First-principles data

| formula | symmetry | system | theory | remark | result |
|---|---|---|---|---|---|
| Hf5GaSn3 | P63/mcm | r2SCAN structure | DFT-r2SCAN | - | ballistic conductance per area (across the (0001) plane) 0.485 ×10¹⁵ S/m²; ballistic conductance per area (across the (10-10) plane) 0.272 ×10¹⁵ S/m²; ballistic conductance per area (across the (11-20) plane) 0.276 ×10¹⁵ S/m²; ballistic conductance per area (across the (10-11) plane) 0.434 ×10¹⁵ S/m² |
| thermal ALD of TiAl on Al-terminated γ-TiAl(110) from Ti(N(CH3)2)3Cp, then AlH3(N(CH3)3) | - | doses: 10 Pa for 2 s then 100 Pa for 10 s, with 5 s purges | a mean-field microkinetic model on r2SCAN+rVV10//rev-vdW-DF2 (worse than guessing on published processes) | this model missed its lab check; the model has no sink for the precursor's carbon, so any that stays limits growth; some by-products' volatility is assumed; saturation is unsure, as dense layers rebuild the surface; the slab's lower magnetic state isn't used; the cycles deposit an excess of the co-reactant's metal, off the film's composition, with solid AlN favoured; the co-reactant alone keeps depositing its own metal | net Al growth per cycle (300 °C) 94 atoms/nm²; net Ti growth per cycle (300 °C) 0.42 atoms/nm²; net Al growth per cycle (400 °C) 3700 atoms/nm²; net Ti growth per cycle (400 °C) 0.21 atoms/nm² |
| gas-phase reaction CuCp(CO) → CuCp + CO | - | - | ωB97M(2)//PBE0-D3(BJ) | this method missed its lab check | bond dissociation enthalpy at 298 K 225.9 kJ/mol |
| bimolecular oxidative-addition reaction between RhCl(PF3)2(g) and H2O(g) producing RhH(OH)Cl(PF3)2(g) | - | - | transition-state theory with Eckart tunneling on PBE0-D3(BJ)//ωB97X-D3(BJ) | the same calculation in ωB97M-V missed its lab check on rates; may be far slower at low pressure | log10 of the rate constant in cm³ molecule⁻¹ s⁻¹ (100 °C, high-pressure limit) -23.2; log10 of the rate constant in cm³ molecule⁻¹ s⁻¹ (200 °C, high-pressure limit) -21.2; log10 of the rate constant in cm³ molecule⁻¹ s⁻¹ (300 °C, high-pressure limit) -19.9; log10 of the rate constant in cm³ molecule⁻¹ s⁻¹ (400 °C, high-pressure limit) -18.9 |